Computed values

V$_{3}$Pb (space group P6$_{3}$/mmc), -0.5% biaxial strain in the (0001) plane by LDA -> D(E) averaged from about 0.2 eV below to about 0.2 eV above E$_{F}$ 1.423 states/eV per atom
OsNi$_{2}$Si (space group Fm$\bar{3}$m) by PBE -> D(E) averaged from about 0.2 eV below to about 0.2 eV above E$_{F}$ 1.089 states/eV per atom, mean Fermi velocity ⟨v$_{F}$⟩ 2.060 10⁵ m/s
PdNi (space group P$\bar{6}$m2), +2.25% biaxial strain in the (10-10) plane, other dimensions held by PBEsol -> D(E) averaged from about 0.2 eV below to about 0.2 eV above E$_{F}$ 2.035 states/eV per atom, mean Fermi velocity ⟨v$_{F}$⟩ 2.105 10⁵ m/s, spin polarization near the Fermi level -81.94 %, maximum local spin moment 0.874 μB, energy relative to the unstrained structure 17.28 meV per atom, average in-plane stress (tensile positive) 9.131 GPa
GeSiCSn (space group R3m) by PBE -> D(E) averaged from about 0.2 eV below to about 0.2 eV above E$_{F}$ 0.206 states/eV per atom
RuCoNiGe$_{6}$ (space group Imm2) by PBEsol -> D(E) averaged from about 0.2 eV below to about 0.2 eV above E$_{F}$ 0.439 states/eV per atom
ZnSiN$_{2}$ (space group P$\bar{6}$m2) by LDA -> D(E) averaged from about 0.2 eV below to about 0.2 eV above E$_{F}$ 0.263 states/eV per atom, mean Fermi velocity ⟨v$_{F}$⟩ 5.338 10⁵ m/s, elastic stiffness constant C$_{11}$ 255.8 GPa, elastic stiffness constant C$_{12}$ 469.7 GPa, elastic stiffness constant C$_{13}$ 11.29 GPa, elastic stiffness constant C$_{33}$ 179.8 GPa
HfTi4N5 (space group Immm) by PBE -> D(E) averaged from about 0.2 eV below to about 0.2 eV above E$_{F}$ 0.418 states/eV per atom
HfWN$_{2}$ (space group P3m1) by PBE -> D(E) averaged from about 0.2 eV below to about 0.2 eV above E$_{F}$ 0.264 states/eV per atom
Ti$_{3}$Al$_{5}$ (space group Pmmm) by PBEsol -> D(E) averaged from about 0.2 eV below to about 0.2 eV above E$_{F}$ 0.589 states/eV per atom
AgAl (space group R-3m), +2.4% biaxial strain in the (0001) plane, other dimensions held by LDA -> D(E) averaged from about 0.2 eV below to about 0.2 eV above E$_{F}$ 0.339 states/eV per atom, mean Fermi velocity ⟨v$_{F}$⟩ 10.47 10⁵ m/s, energy relative to the unstrained structure 13.03 meV per atom, average in-plane stress (tensile positive) 5.186 GPa
L12 YPt3 (space group Pm-3m) by PBEsol -> D(E) averaged from about 0.2 eV below to about 0.2 eV above E$_{F}$ 0.665 states/eV per atom, mean Fermi velocity ⟨v$_{F}$⟩ 4.133 10⁵ m/s, arithmetic mean of the Voigt and Reuss shear moduli 86.54 GPa, E$_{Hill}$ 226.5 GPa, elastic stiffness constant C$_{11}$ 281.7 GPa, elastic stiffness constant C$_{12}$ 155.1 GPa
BaAl$_{4}$ (space group I4/mmm), -1.5% biaxial strain in the (100) plane by PBE -> D(E) averaged from about 0.2 eV below to about 0.2 eV above E$_{F}$ 0.269 states/eV per atom, energy relative to the unstrained structure 3.711 meV per atom, average in-plane stress (tensile positive) -1.710 GPa
Ge$_{2}$SiC (space group Pmm2) by GFN1-xTB (tight binding) -> D(E) averaged from about 0.2 eV below to about 0.2 eV above E$_{F}$ 0.303 states/eV per atom
Re3B (space group Cmcm), -0.5% uniaxial strain along [100] by BLYP -> D(E) averaged from about 0.2 eV below to about 0.2 eV above E$_{F}$ 0.546 states/eV per atom
PdNiSi2 (space group P21/m), -0.75% biaxial strain in the (001) plane by PW91 -> D(E) averaged from about 0.2 eV below to about 0.2 eV above E$_{F}$ 0.340 states/eV per atom, energy relative to the unstrained structure 1.223 meV per atom, average in-plane stress (tensile positive) -1.821 GPa
WS$_{3}$ (space group Imma), +2% biaxial strain in the (010) plane by PBE -> D(E) averaged from about 0.2 eV below to about 0.2 eV above E$_{F}$ 0.580 states/eV per atom
Hf$_{4}$ZrCN$_{4}$ (space group Imm2) by r²SCAN -> D(E) averaged from about 0.2 eV below to about 0.2 eV above E$_{F}$ 0.278 states/eV per atom
Fe2RhCo (space group P4/mmm), +3.38% shear strain between [100] and [001] by vdW-DF-C09 -> D(E) averaged from about 0.2 eV below to about 0.2 eV above E$_{F}$ 0.826 states/eV per atom, mean Fermi velocity ⟨v$_{F}$⟩ 2.828 10⁵ m/s, spin polarization near the Fermi level -65.68 %, maximum local spin moment 2.894 μB, energy relative to the unstrained structure 5.714 meV per atom, shear stress 4.072 GPa
VTaCSi (space group R3m), +2% uniaxial strain along [0001], other dimensions held by LAK -> D(E) averaged from about 0.2 eV below to about 0.2 eV above E$_{F}$ 0.878 states/eV per atom, mean Fermi velocity ⟨v$_{F}$⟩ 3.507 10⁵ m/s
Hf2NiCu (space group Amm2), +1.6% biaxial strain in the (010) plane, other dimensions held by PBEsol (remark: doubtful: the average over energy may be far from the value at the Fermi level itself, and can even change the other way) -> D(E) averaged from about 0.2 eV below to about 0.2 eV above E$_{F}$ 0.989 states/eV per atom
IrCo$_{2}$Ni (space group P4/mmm), at 16 GPa by PBEsol -> D(E) averaged from about 0.2 eV below to about 0.2 eV above E$_{F}$ 1.444 states/eV per atom, mean Fermi velocity ⟨v$_{F}$⟩ 2.704 10⁵ m/s, spin polarization near the Fermi level -32.15 %, maximum local spin moment 1.485 μB
CoFe (space group Pm$\bar{3}$m), +2% uniaxial strain along [111], other dimensions held by PBEsol -> D(E) averaged from about 0.2 eV below to about 0.2 eV above E$_{F}$ 0.746 states/eV per atom, spin polarization near the Fermi level -63.10 %, maximum local spin moment 2.717 μB, energy relative to the unstrained structure 4.885 meV per atom, applied uniaxial stress (σ > 0 for tension) 7.374 GPa [experimental value: unstrained CoFe (Pm-3m): ordered moment 2.8 μB (for Fe, ordered alloy, approximate, neutron diffraction and magnetization)]
AlNi (space group R-3m), +4.5% biaxial strain in the (0001) plane by PBEsol -> D(E) averaged from about 0.2 eV below to about 0.2 eV above E$_{F}$ 0.386 states/eV per atom, mean Fermi velocity ⟨v$_{F}$⟩ 6.658 10⁵ m/s, energy relative to the unstrained structure 38.47 meV per atom, average in-plane stress (tensile positive) 10.44 GPa
AuScAg2 (space group Fm-3m) by r²SCAN -> D(E) averaged from about 0.2 eV below to about 0.2 eV above E$_{F}$ 0.618 states/eV per atom, mean Fermi velocity ⟨v$_{F}$⟩ 5.708 10⁵ m/s
Sn$_{2}$VSe$_{6}$, atomically thin sheet by PW91 -> D(E) averaged from about 0.2 eV below to about 0.2 eV above E$_{F}$ 0.488 states/eV per atom, spin polarization near the Fermi level 51.84 %, maximum local spin moment 1.061 μB
RbMnTe$_{2}$ (space group I$\bar{4}$m2), +2% biaxial strain in the (100) plane by PBEsol -> D(E) averaged from about 0.2 eV below to about 0.2 eV above E$_{F}$ 0.417 states/eV per atom, mean Fermi velocity ⟨v$_{F}$⟩ 3.673 10⁵ m/s, spin polarization near the Fermi level 99.93 %, maximum local spin moment 4.012 μB
AuCuSn$_{8}$ (space group C222) by PBE (remark: doubtful) -> D(E) averaged from about 0.2 eV below to about 0.2 eV above E$_{F}$ 0.484 states/eV per atom
PbAl$_{2}$SnO$_{6}$ (space group P$\bar{3}$m1) by LDA -> D(E) averaged from about 0.2 eV below to about 0.2 eV above E$_{F}$ 0.106 states/eV per atom
TiZrCN (space group R3m) by revTPSS -> D(E) averaged from about 0.2 eV below to about 0.2 eV above E$_{F}$ 0.304 states/eV per atom, mean Fermi velocity ⟨v$_{F}$⟩ 6.653 10⁵ m/s
In$_{4}$GaPAs$_{4}$ (space group I4mm) by PBEsol -> D(E) averaged from about 0.2 eV below to about 0.2 eV above E$_{F}$ 0.567 states/eV per atom
CuZnO2 (space group P3m1) by PBE -> D(E) averaged from about 0.2 eV below to about 0.2 eV above E$_{F}$ 0.704 states/eV per atom, mean Fermi velocity ⟨v$_{F}$⟩ 2.054 10⁵ m/s
RhCo$_{2}$Ni (space group Pmm2) by r²SCAN -> D(E) averaged from about 0.2 eV below to about 0.2 eV above E$_{F}$ 0.765 states/eV per atom, mean Fermi velocity ⟨v$_{F}$⟩ 3.248 10⁵ m/s, spin polarization near the Fermi level -57.93 %, maximum local spin moment 2.031 μB